{"compound": "a-SiO2 (4.1 OH/nm²)", "system": "reaction Ru(tmm)(CO)3 → Ru(tmm)(CO)2* + CO (Ru(tmm)(CO)3 = tricarbonyl(trimethylenemethane)ruthenium) at a full inhibitor layer of trimethoxy(phenyl)silane (bound by SiPh(OMe)3 + H* → SiC8H11O2* + CH4O; 2.1 per nm²), less one molecule per cell,, cell footprint 1.45 nm², gas pressure set to 10 Pa", "method": "transition-state theory on r2SCAN+rVV10", "remark": "not checked against measurements; an unconfirmed saddle; one patch of a glass that a learned potential made; the reference layer relaxed to a lower form; the slab has a lower form; with estimated vibrations", "log10 of the net rate per site in s⁻¹, ignoring competing reactions (150 °C)": -14.6, "log10 of the net rate per site in s⁻¹, ignoring competing reactions (250 °C)": -12.1, "log10 of the net rate per site in s⁻¹, ignoring competing reactions (350 °C)": -10.4}